Compound & Symmetry & Method & Formation energy from the elements [eV atom⁻¹] \\
\hline
W$_3$GePb$_5$ & Fmm2 & PBE & 0.88 \\